According to ωB97M-V//ωB97X-D3(BJ), the gas-phase dissociation GaMe(tBu)⁺ → Ga(tBu)⁺ + CH3 (remark: not checked against measurements) has a dissociation energy at 0 K of 2.51 eV. According to HSE, the vacancy–vacancy complex (V_Si–V_O) in zirconium silicate (I4₁/amd) (minimum-energy configuration at every charge state) (remark: the supercell may bias an open shell's anisotropy; not checked against measurements) has a change in formation energy at a hydrostatic volume change of -1.5% (charge -3, Fermi level at the valence band top) of 177 meV, a change in formation energy at a hydrostatic volume change of +1.5% (charge -3, Fermi level at the valence band top) of -214 meV, a change in formation energy at -2% biaxial strain in the (001) plane (charge -3, Fermi level at the valence band top) of 131 meV, a change in formation energy at +2% biaxial strain in the (001) plane (charge -3, Fermi level at the valence band top) of -282 meV, a change in formation energy at -1% strain under uniaxial stress along [100] in the most favourable orientation (charge -3, Fermi level at the valence band top) of 33 meV and a change in formation energy at +1% strain under uniaxial stress along [100] in the most favourable orientation (charge -3, Fermi level at the valence band top) of -65 meV. According to optB88-vdW//r2SCAN+rVV10, the reaction Mo(cht)(CO)3 → C10H7MoO3* + H* (by C-H scission; Mo(cht)(CO)3 = tricarbonyl(cycloheptatriene)molybdenum) at a full inhibitor layer of aniline (bound by aniline → C6H6N* + ½ H2; 2.0 per nm²) on clean tungsten (110) surface (1.48 nm² surface unit cell) (remark: not checked against measurements) has a transition-state energy (relative to the separated reactants) of -0.70 eV, an activation barrier (from the adsorbed state) of 0.21 eV, a shift of the transition-state energy by the inhibitor (inhibited less uninhibited surface, each at its best site) of 4.02 eV and a reaction energy (from the separated reactants to the adsorbed products) of -1.36 eV. At the scalar-relativistic LDA level, a free pair of neutral yttrium and niobium atoms (lowest-energy state found, zero impact parameter, as a function of c.m. collision energy) (remark: not checked against measurements) shows a distance of closest approach (at 1000 eV) of 0.650 Å and a distance of closest approach (at 3000 eV) of 0.4653 Å. At the r²SCAN level, the 48 Zn atoms in amorphous oxide with a metal composition of In:Ga:Zn = 1:1:4 (quenched sample no. 3, free of defects) (remark: not checked against measurements; a learned potential made the glass) shows a mean initial-state Zn 1s binding-energy shift (of the 40 bonded to 4 O, relative to the mean of all) of 0.03 eV and a mean initial-state Zn 1s binding-energy shift (of the 7 bonded to 5 O, relative to the mean of all) of -0.15 eV. At the RPBE ΔSCF on r2SCAN+rVV10 geometries level, a Si atom (in C2H8NSi; bonded to 2 H and N, and to O of the surface) of reacted SiH3(NMe2) (split into C2H8NSi (on Mo and O) and H (on Mo)) on Mo(110)-(2×1) with 0.5 ML of O in threefold hollow sites (surface coverage 0.89 nm⁻²) (remark: its lab check passed, but had no case like this; other products may be lower) shows a core-level Si 2p3/2 binding energy (from the Fermi level, calibrated to one measured line) of 101.76 eV. At the PBEsol on HSE06 geometries level, Ge on Si's site next to interstitial Si in diamond cubic Si (Fd-3m) (charge +1, spin 1/2, about Cs symmetry, nucleus: Si with 5 Si at 2.35 to 2.47 Å, 2.41 Å from the atom with the most spin, mean of 2 alike) (remark: this charge is never the stable one) shows a net spin on the atom (in its Voronoi cell) of 0.037 electrons. At the LAK on r2SCAN geometries level, an O atom (bonded to 1 In, 1 Ga and 1 Zn; 3.29 Å from the defect) at an O vacancy holding one H (charge -1; as H on metal; the missing O was bonded to 3 In and 1 Ga; nearest metals Ga at 1.6 Å, In at 1.7 Å, In at 2.3 Å, In at 2.5 Å and Ga at 3.7 Å) in amorphous In-Ga-Zn oxide (In:Ga:Zn = 3:2:1) (remark: such values missed their lab check; a learned potential made the glass; it may ionize in a larger cell; metals trap two of the electrons, and in HSE06 such forms are almost never as stable as charge +1) shows a quadrupole coupling C_Q of ¹⁷O of 4.54 MHz.